Calculations on interstitial O near the interface of HfO2/SiO2 on Si(110) (0.4 Å into the Si from interface 1, the upper (110) face of Si against SiO2, bonded to 2 Si at charge 0, bonded to 2 Si at charge -2) with TASK (remark: one site in one model; one charge is only metastable; its depth differs with its charge; the same calculation in HSE06 missed its lab check) yield an E_t − E_v (0/-2), Si of 1.80 eV. With HSE06, we obtain for near-interface H interstitial in SiO₂/Si(001) (0.4 Å inside a-SiO₂ from interface 1, coordinated by 1 O (q = +1) or 1 Si (q = -1)) (remark: one site in one model; a metastable level; its rebonding leaves an atom further out short of a bond; this method missed its lab check) an E_t − E_v (+1/0), Si of 0.96 eV, a depth of the (+1/0) transition level below the Si conduction band edge of 0.17 eV, a (+1/0) charge transition level above the VBM of amorphous SiO₂ of 4.56 eV, a (+1/0) charge transition level below the CBM of amorphous SiO₂ of 2.91 eV, an E_t − E_v (0/-1), Si of 0.72 eV and a depth of the (0/-1) transition level below the Si conduction band edge of 0.41 eV. Calculations on the nitrogen vacancy with added oxygen near the interface between Si₃N₄ and (001) silicon (d_int = 2.1 Å (in a-Si₃N₄, from interface #1)) with r2SCAN (remark: one site in one model; one charge is only metastable; includes a wider rearrangement of the stack; the defect moves or rebonds away from this site; the same calculation in HSE06 missed its lab check) yield an E_t − E_v (0/-1), Si of -0.74 eV. Calculations on a Si vacancy near the interface of HfO2 on Si(001) (1.6 Å into the Si from interface 2, the lower (001) face of Si against HfO2, at a site bonded to 4 Si) with HISS (remark: one site in one model; includes a wider rearrangement of the stack; a charge may be bound only by the small cell; the same calculation in HSE06 missed its lab check) yield an E_t − E_v (-1/-2), Si of 1.38 eV. Calculations on an O vacancy near the interfaces of Hf₀.₅Zr₀.₅O₂ over SiO₂ on Si(001) (0.6 Å into the amorphous SiO2 from interface 2, the first interface of SiO2 with Hf0.5Zr0.5O2, at a site bonded to 2 Si) with HISS (remark: one site in one model; one charge is only metastable; not converged with the cell's size; the same calculation in HSE06 missed its lab check) yield an E_t − E_v (+2/0), Si of -0.30 eV.